According to LDA, InGaTeS (space group Cm) (Cm order with 50% unlike pairs) (remark: doubtful) has a hole effective mass (harmonic mean over directions) of 0.354 m_e.

According to r²SCAN+rVV10, Sn4PdNiOs2Ta4 (space group I-4) (biaxially strained by +1.5% in the (001) plane) (remark: doubtful) has a hole effective mass (harmonic mean over directions) of 0.462 m_e.

At the r²SCAN+D4 level, Rb2KCs3O6 (space group Imm2) (biaxially strained by +2.4% in the (001) plane) shows a hole effective mass (harmonic mean over directions) of 2.505 m_e.

According to mBJ, B7N4P3 (space group I-4m2) has a hole effective mass (harmonic mean over directions) of 0.424 m_e.

According to HSE06, VSc2PO8 (space group I-4m2) (at a pressure of 6 GPa) (remark: doubtful: two programs disagree under PBEsol) has a hole effective mass (harmonic mean over directions) of 5.259 m_e.

At the r2SCAN level, rhombohedral Al4C3 (space group R-3m) (+1.12% shear strain between [0001] and [11-20]) shows a hole effective mass (harmonic mean over directions) of 0.749 m_e, a strain energy Es of 0.516 meV atom⁻¹ and a τ of 1.298 GPa.

According to PBEsol, ZnAgSeH (space group R-3m) has a hole effective mass (harmonic mean over directions) of 0.370 m_e.

At the rVV10 level, C2H6Hg (space group P2_1/c) (remark: doubtful) shows a hole effective mass (harmonic mean over directions) of 2.103 m_e.

According to r2SCAN, SnCdPb2Te4 (space group R3m) has a hole effective mass (harmonic mean over directions) of 0.247 m_e.

According to r²SCAN+SOC, ordered Mg0.25Zn0.75Te (space group P-43m) has a hole effective mass (harmonic mean over directions) of 0.238 m_e.

According to TASK, Pb2CaTe3 (space group Immm) (-0.5% strain applied along the [010] axis) has a hole effective mass (harmonic mean over directions) of 0.207 m_e.

According to TM, Ac2SH4 (space group R-3m) has a hole effective mass (harmonic mean over directions) of 0.435 m_e.